FeO12P3TiZn (space group #161) / r2SCAN+U and HSE06 (remark: signs depend on the cell's orientation) / piezoelectric strain coefficient (d15): -0.3 pC/N / piezoelectric strain coefficient (d22): 0.0 pC/N / piezoelectric strain coefficient (d31): 0.3 pC/N / piezoelectric strain coefficient (d33): -1.3 pC/N
Cu3Sb4Tb3 (space group #220) / DFT-r2SCAN (remark: signs depend on the cell's orientation) / piezoelectric strain coefficient (d14): -12.4 pC/N
Au3S3Sb (space group #161) / DFT-r2SCAN (remark: signs depend on the cell's orientation) / piezoelectric strain coefficient (d15): -15.1 pC/N / piezoelectric strain coefficient (d22): -2.8 pC/N / piezoelectric strain coefficient (d31): -2.5 pC/N / piezoelectric strain coefficient (d33): -12.7 pC/N
MgPd2Sb2Zr (space group #122) / DFT-r2SCAN (remark: signs depend on the cell's orientation) / piezoelectric strain coefficient (d14): 4.0 pC/N / piezoelectric strain coefficient (d36): 5.1 pC/N
MnSnGeO6 (space group P42nm) / r2SCAN+U and HSE06 (remark: signs depend on the cell's orientation) / piezoelectric strain coefficient (d15): 0.8 pC/N / piezoelectric strain coefficient (d31): 0.1 pC/N / piezoelectric strain coefficient (d33): 0.0 pC/N
RuSbAs (space group Pmn21) / DFT-r2SCAN (remark: signs depend on the cell's orientation) / piezoelectric strain coefficient (d15): 0.4 pC/N / piezoelectric strain coefficient (d24): 0.5 pC/N / piezoelectric strain coefficient (d31): -0.5 pC/N / piezoelectric strain coefficient (d32): -0.4 pC/N / piezoelectric strain coefficient (d33): 0.7 pC/N
Ga2MgTe4 (space group #82) / r2SCAN+rVV10 and r2SCAN (remark: signs depend on the cell's orientation) / piezoelectric strain coefficient (d14): 2.8 pC/N / piezoelectric strain coefficient (d15): 0.6 pC/N / piezoelectric strain coefficient (d31): 0.2 pC/N / piezoelectric strain coefficient (d36): 5.2 pC/N
AgCdInS3 (space group #8) / r2SCAN+rVV10 and r2SCAN (remark: signs depend on the cell's orientation) / piezoelectric strain coefficient (d31): -1.7 pC/N / piezoelectric strain coefficient (d32): 5.7 pC/N / piezoelectric strain coefficient (d33): -4.0 pC/N / piezoelectric strain coefficient (d35): -10.9 pC/N